1. cubic Sr2TiSnO6 [Fm-3m, #225], +2% strain applied along the [110] axis: rigid-ion Morse (force field) energy relative to the unstrained cell 3.695 meV/atom, uniaxial stress, positive in tension 4.608 GPa
2. tetragonal Ba2TiSnO6 [P4/mmm, #123], -3% biaxial strain parallel to (110), zero out-of-plane strain: PET-OMat-S (machine-learned potential) energy relative to the unstrained cell 30.82 meV/atom, mean in-plane stress, positive in tension -12.78 GPa
3. MnFeNi2 [Imm2], +0.5% biaxial strain in the (001) plane: MACE-MPA-0 (machine-learned potential) energy relative to the unstrained cell 0.479 meV/atom, mean in-plane stress, positive in tension 1.295 GPa
4. GeS [R3m], -4.5% biaxial strain in the (0001) plane, other dimensions held: PBEsol energy relative to the unstrained cell 43.42 meV/atom, mean in-plane stress, positive in tension -8.258 GPa
5. trigonal ordered Sn0.5Ge0.5S0.5Se1.5 [P3m1, #156], -2.4% biaxial strain parallel to (0001), zero out-of-plane strain: PBE+D3(BJ) energy relative to the unstrained cell 13.67 meV/atom, mean in-plane stress, positive in tension -4.029 GPa
6. HfZr2Ti2N5 [R-3m], -2% uniaxial strain along [0001]: PET-OMAD-S (machine-learned potential) energy relative to the unstrained cell 3.470 meV/atom, uniaxial stress, positive in tension -5.051 GPa
7. orthorhombic Fe6CoNi [Amm2, #38], (001) in-plane biaxial strain of +1%: PBEsol (remark: doubtful) energy relative to the unstrained cell 2.169 meV/atom
8. monoclinic GeSi2O6 [C2, #5], (001) in-plane biaxial strain of -2%: PBE energy relative to the unstrained cell 3.251 meV/atom, mean in-plane stress, positive in tension -1.620 GPa
9. TiSnS4, nanosheet, +2.4% in-plane biaxial strain: PW91 energy relative to the unstrained cell 10.29 meV/atom, mean in-plane stress, positive in tension 1.755 N/m
10. 1T-HfSe2 [P-3m1, #164], -0.5% strain applied along the [11-20] axis: LDA energy relative to the unstrained cell 0.248 meV/atom, uniaxial stress, positive in tension -0.609 GPa
11. monoclinic Mn2SnMoO7 [Cm, #8], (001) in-plane biaxial strain of +2%: MACE-MPA-0 (machine-learned potential) (remark: doubtful: it relaxed to a cell whose proportions differ from the given one's by over 8%) energy relative to the unstrained cell 4.809 meV/atom, mean in-plane stress, positive in tension 2.607 GPa
12. trigonal ordered Mg0.5Cd0.5Te [P3m1, #156], [1-100], [0001] shear strain component = +1.5%: SevenNet-0 (machine-learned potential) energy relative to the unstrained cell 0.240 meV/atom, shear stress 0.145 GPa